Calculated properties

[HSE06] zincblende indium(III) phosphide, C–Cd complex (CP–CdIn), charge -1, spin 1/2, about C3v symmetry, nucleus: In with 1 C at 2.23 Å and 3 P at 2.59 to 2.61 Å, 2.23 Å from the atom with the most spin, mean of 3 alike (remark: the isotropic part lacks core polarization): A_iso(¹¹⁵In) = -180 MHz, ¹¹⁵In anisotropic HF coupling A_aniso (A∥ = A_iso + 2A_aniso) = -4.34 MHz
[PBEsol on HSE06 geometries] c-indium sesquioxide, Ga–Mo complex (GaIn–MoIn), charge +2, spin 1/2, on the In site with 6 O at a mean 2.19 Å and the In site with 6 O at a mean 2.19 Å, about C1 symmetry, nucleus: In with 6 O at 2.14 to 2.34 Å, 3.39 Å from the atom with the most spin (remark: the isotropic part lacks core polarization): A_iso(¹¹⁵In) = 103 MHz, ¹¹⁵In anisotropic HF coupling A_aniso (A∥ = A_iso + 2A_aniso) = 0.85 MHz